Pca2₁ HfO2 with Si on 3.12% and Ti on 3.12% of the cation sites, zero pressure, one Hf30SiTiO64 SQS; hybrid DFT (HSE06); ⟨ε^S⟩, static relative permittivity 23.4; static k value along the long a-axis at fixed strain 19.2; clamped static relative permittivity along b 25.3; ε_c at fixed strain (static, polar axis) 25.6